Computed values

We ran r2SCAN+rVV10 on one CO molecule in a-SiO₂ (diffusion bottleneck in a single cell, Si8O8 ring, centred 2.08 Å from the closest atom of the pristine glass, closest O···O contact 2.57 Å) (remark: a learned potential made the glass) and found that its site-to-site jump distance across the barrier is 6.0 Å, its largest shift in position of a glass atom from before to after the hop is 0.3 Å, its E_TS − E(shallower site) for that single hop at coarser settings is 0.71 eV and its single-hop migration barrier from the deeper site (coarser settings) is 1.18 eV.